Task: estimate the PBEsol result for LiFeP in P4/nmm (remark: doubtful: it includes the strain energy of another functional's geometry).
Answer: formation energy from the elements -0.69 eV per atom

Q: What does revTPSS give for Ba3HfTi2O9 in Cmmm (remark: doubtful: it includes the strain energy of another functional's geometry)?
A: The formation energy from the elements is -3.25 eV per atom.